Within DD-PBE0 on HSE06 geometries, the Sc(Hf)–Sc(Hf) complex in HZO (Pc) (polar orthorhombic phase, Hf and Zr in alternate (001) planes, charge -1, spin 1/2, about C1 symmetry) (remark: this charge is never the stable one) is found to have a total spin-up minus spin-down population of the Hf atoms of 0.00 electrons, a total spin-up minus spin-down population of the O atoms of 1.04 electrons, a total spin-up minus spin-down population of the Sc atoms of -0.02 electrons and a total spin-up minus spin-down population of the Zr atoms of -0.02 electrons.
A C atom (bonded to 2 F and 2 C; C-F 1.33 Å, C-C 1.57 to 1.58 Å; one of 3 alike) of intact adsorbed octafluorocyclobutane on clean β-Si3N4(0001) slab (coverage 0.67 per nm²) was studied in HSE06 ΔSCF on r²SCAN+rVV10 geometries (remark: its lab check passed, but had no case like this; the surface is metastable, as it has a lower form; at best metastable, as a reacted form is lower; less sure, as electrons probably drifted into a level that the hole pulls down), where its C 1s binding energy (referenced to the vacuum level of the adsorbate-free surface, calibrated to one measured line) equals 297.15 eV.
An O atom (neighbours Ga at 1.90 Å (which has 4 O), Ga at 1.90 Å (3 O), Ga at 1.97 Å (5 O); 2.42 Å from the defect) at an O vacancy holding one H (charge -1; as H on metal; the missing O was bonded to 3 Ga; nearest metals Ga at 1.7 Å, Ga at 1.8 Å, Ga at 2.2 Å, In at 3.2 Å and Ga at 3.4 Å) in amorphous InGaO_x (In/Ga = 1/5) was studied in LAK ΔSCF on r²SCAN geometries (remark: not checked against measurements; a learned potential made the glass; metals trap two of the electrons, and in HSE06 such forms are almost never as stable as charge +1; without the cell's charged background, about 0.2 eV higher per unit of positive charge), where its E_B(O 1s) − ⟨E_B(O 1s, defect-free film)⟩ equals 0.46 eV.
A Zn atom (bonded to 4 O; 2.43 Å from the defect) at interstitial H (charge +1; as a hydroxyl; nearest metals Zn at 2.4 Å, In at 2.6 Å, In at 2.7 Å, Zn at 2.9 Å and Zn at 3.0 Å) in amorphous In-Ga-Zn-O (In:Ga:Zn = 1:1:2) was studied in r²SCAN (remark: not checked against measurements; a learned potential made the glass; without the cell's charged background, about 0.2 eV higher per unit of positive charge; with the core hole its sign may differ), where its initial-state Zn 1s core-level binding energy shift relative to the Zn average in the defect-free film equals -0.12 eV and its initial-state zinc 1s core-electron binding energy minus that of the same atom without the defect equals 0.43 eV.